cubic Sr2HfFeO6 (Fm-3m, #225), +1.6% (001) biaxial strain | r2SCAN meta-GGA | volume: 12.5 Å³ per atom
tetragonal IrCoAl2 (P4/mmm, #123), +2.4% strain applied along the [100] axis | GGA-PBEsol | density of states within about 0.2 eV of the Fermi level: 0.325 states/eV per atom | mean Fermi velocity: 3.883 10⁵ m/s | spin polarisation near the Fermi level: 10.49 % | largest spin moment on one atom: 0.227 μB | energy relative to the unstrained cell: 5.867 meV/atom | uniaxial stress, positive in tension: 5.988 GPa